With GGA-PBEsol, we obtain for Mg3PSb (space group P3m1) (at 6 GPa) a lowest ω$_{opt}$(Γ) (< 0 if imaginary) of 126.8 cm^-1. Calculations on GeSn$_{5}$N$_{8}$ (space group Pm) with GGA-PBE yield an atomic volume of 16.2 Å^3/atom. Calculations on LiBeAs (space group P4/nmm) with GGA-PBE yield a static k value of 16.2. Calculations on WMoS$_{4}$ (space group P$\bar{6}$m2) ((0001) in-plane biaxial strain of +1.5%) with GFN1-xTB (tight binding) (remark: doubtful: it relaxed to a cell whose proportions differ from the given one's by over 8%) yield a conduction-band effective mass of 0.80 mₑ. Calculations on NbWS3Se (space group P3m1) (+2.4% biaxial strain in the (0001) plane) with PBE+D3(BJ) yield a strain-induced change in total energy of 15.44 meV atom⁻¹ and an avg. in-plane stress (+ = tension) of 5.519 GPa. Calculations on CrZrCN (space group Cm) with MACE-MPA-0 (machine-learned potential) yield a K$_{0}$ of 206 GPa. Calculations on Ca3Hf3Si2C2 (space group P-4m2) with SCAN yield a D(E) averaged from about 0.2 eV below to about 0.2 eV above E$_{F}$ of 0.471 states/eV per atom. Calculations on Ba2ZrTiO6 (space group P4/mmm) with rSCAN (remark: doubtful: it includes the strain energy of another functional's geometry) yield a formation energy per atom of -3.51 eV per atom.